DFT results

InGaZnO4 (amorphous, low density, 4.75 g/cm³), O atom (bonded to 2 In and 1 Zn; 3.37 Å from the defect) at interstitial H (charge -1; as H on metal; nearest metals Zn at 1.7 Å, In at 1.9 Å, In at 3.4 Å, Zn at 3.5 Å and Ga at 3.5 Å)
functional: r2SCAN
remark: not checked against measurements; a learned potential made the glass; usually not the lowest form at this charge; includes a lasting rearrangement of the glass; without the cell's charged background, about 0.2 eV higher per unit of positive charge; with the core hole its sign may differ
initial-state O 1s core-level shift (CLS) from the mean O binding energy in the defect-free film: -0.64 eV
defect-induced initial-state shift in the O 1s binding energy of the same atom: 0.13 eV